DFT results

## C40 niobium disilicide
LAK results
formation energy: -0.5 eV per atom
measured: formation enthalpy = -138.1 kJ/mol (hexagonal, 298 K)

## H-form tetraphosphorus decaoxide
MACE-MPA-0 (a learned potential that was trained on PBE), at its own relaxed structure and not DFT's results
formation energy: -1.9 eV per atom
measured: formation enthalpy = -2984 kJ/mol, or -2.2091 eV/atom (hexagonal, single crystal, 298.15 K, relative to white phosphorus)

## Au₂Er (I4/mmm, tetragonal)
optB86b-vdW results
formation energy: -0.9 eV per atom

## B₁₁Li₆O₂₂Rb₅ (C2, monoclinic)
RPBE results
formation energy: -2.2 eV per atom

## Cr₅Se₈Tl (C2/m, monoclinic)
PBE+U results
formation energy: -0.6 eV per atom

## BaIn₂La₂S₇ (Pbam, orthorhombic)
revTPSS results
formation energy: -1.6 eV per atom

## gallium tribromide (GaBr₃) (P2₁/c, monoclinic)
r²SCAN0 results
formation energy: -1.0 eV per atom
measured: GaBr3 (phase not stated): formation enthalpy = -92.4 kcal/mol (298 K)

## zinc bromide (ZnBr₂) (I4₁/acd, tetragonal)
HSE06 results
remark: it relaxed far from the starting structure
formation energy: -1.1 eV per atom
measured: formation enthalpy = -328.7 kJ/mol (298 K)

## NbN (Fm-3m)
PBEsol results
formation energy: -1.2 eV per atom
measured: NbN (phase not stated): formation enthalpy = -59 kcal/mol (298 K)

## C49 zirconium disilicide
PET-MAD (a learned potential that was trained on r²SCAN), at its own relaxed structure and not DFT's results
formation energy: -0.7 eV per atom
measured: formation enthalpy = -159.41 kJ/mol, or -0.55073 eV/atom (298 K)

## chalcopyrite CuGaTe2 (I-42d)
AM05 results
formation energy: -0.2 eV per atom
measured: formation enthalpy = -168.2 kJ/mol

## alpha-tin monoxide (P4/nmm, tetragonal)
B3LYP results
remark: it relaxed far from the starting structure
formation energy: -1.3 eV per atom
measured: formation enthalpy = -68.4 kcal/mol (single crystal, 298 K)